First-principles data

Within r2SCAN meta-GGA, Cu2Ag3 in Immm, #71 is found to have a cell volume per atom of 15.0 Å3/atom. ScAg3As2O8 in C2/m, #12 (at 4 GPa) was studied in r2SCAN meta-GGA (remark: without LO-TO splitting), where its highest phonon wavenumber at q = 0 (without LO–TO splitting) equals 870 1/cm. ordered LiAlS0.5Se1.5 in C2, #5 was studied in DFT (PBEsol), where its formation energy per atom equals -1.11 eV/atom. Hf4N4At3Br in Fmm2, #42 was studied in rVV10 (remark: without LO-TO splitting), where its highest phonon wavenumber at q = 0 (without LO–TO splitting) equals 747 1/cm.